HSE06 predicts that Cu6MoO8 [Pm-3] has a theoretical smallest valence-to-conduction band separation at the same k-point of 2.66 eV, a ρ of 6.22 g/cc and an energy relative to the most stable decomposition products of 167 meV per atom.
r2SCAN predicts that the (010) surface of Er3Sb2Se [Immm] has a surface energy σ of 0.60 J m-2.
r2SCAN predicts that the (0001) face of rosiaite (PbSb2O6) has an energy of adsorption of H2O at a metal or metalloid ion site of -0.67 eV, an energy of adsorption of NH3 at a metal or metalloid ion site of -0.60 eV and a cation-site adsorption energy of H2O relative to that of NH3 of -0.07 eV.
r2SCAN predicts that LaMg2Pd [Cmcm] has an E_form of -0.55 eV/atom.
HSE06+D3 gives Ag2HgGeTe3Se [Cm] a theoretical E_g of 0.61 eV.
the study of a defect in HSE06 (with r2SCAN+rVV10's lattice and size correction) predicts that H_i in alpha-ZrNBr has a defect acceptor ionization energy E_A − E_V calculated with HSE06 of 2.60 eV, a deepest defect transition level measured from the nearer of the VBM and CBM (HSE06) of 0.25 eV, a HSE06 donor level of H_i below the conduction band minimum of 0.25 eV and a HSE06 ΔE_form(H_i, q = +1) at the top of the valence band with the chemical potential taken from H2 gas of -0.78 eV.
r2SCAN gives the (130) face of SrBiO2(NO3) [Cmcm] a surface energy σ of 0.47 J m-2.
r2SCAN gives CeCo3Cu2 [P6/mmm] a shear modulus G of 55 GPa and a modulus of elasticity in tension of 145 GPa.
r2SCAN predicts that neutral V_O in double perovskite Ba2LuNbO6 has a change in net spin moment caused by a single vacancy of 0.00 μ_B.
r2SCAN+rVV10 predicts that K2PdS2 [Immm] has an E_form of -1.09 eV/atom.
r2SCAN gives neutral V_O in Bi6TeO12 [R-3] (μ_O at the O-rich limit) a ΔE_f of 2.39 eV.
r2SCAN+rVV10 (on a learned potential's structures, which DFT didn't relax again where its forces were small, with any size correction from that potential's own relaxations) gives rhombohedral LiNbO3 [R3c] an oxygen vacancy migration energy for three-dimensional diffusion of 0.84 eV.
r2SCAN predicts that MoZn5 [Immm] has an E_form of 0.00 eV/atom.
r2SCAN gives CdUO4 [Cmmm] a shear modulus G of 44 GPa and a modulus of elasticity in tension of 120 GPa.
vdW-DF3-opt2 gives TaTeS [P2_1/m] an average volume per atom of 22.8 Å3/atom.
r2SCAN predicts that neutral V_N in Ta3MoN2 [P4mm] (μ_N at the N-rich limit) has a ΔE_f of 2.88 eV.
r2SCAN gives La16SnSi23O72 [Cm] an average volume per atom of 14.6 Å3/atom.
r2SCAN+rVV10 gives In4Se3S [P6_3/mmc] a theoretical smallest valence-to-conduction band separation at the same k-point of 0.96 eV.
r2SCAN+rVV10 predicts that zincblende GeSi [F-43m] has a ρ of 3.95 g/cc, an energy relative to the most stable decomposition products of 14 meV per atom and a cohesive energy (E_coh) of 4.43 eV/atom.
r2SCAN+rVV10 gives Ba2Ca2Zn [I4/mmm] an E_form of -0.07 eV/atom.
r2SCAN+rVV10 predicts that La3RhSn2 [Pnma] has a ρ of 7.13 g/cc, an energy relative to the most stable decomposition products of 1 meV per atom, a cohesive energy (E_coh) of 5.17 eV/atom and a N(E_F) of 0.07 per eV per atom.
HSE06 predicts that CuHg2AlTe4 [I-4] has a theoretical E_g of 0.96 eV.
r2SCAN gives SrMg12 [I4/mmm] a bulk modulus B_0 of 36 GPa.
HSE06 gives Ga7SbSi8O28 [P1] a theoretical band gap including spin-orbit coupling of 4.26 eV.